Computed values

Q: What does HSE06 give for Ga₈O₄₈Se₁₆Sr₃Zn in No. 1?
A: The computed bandgap is 5.52 eV.

Q: What does DD-r²SCANH give for CuS₂Tm in No. 62 (remark: 4f levels left out)?
A: The computed bandgap is 2.87 eV.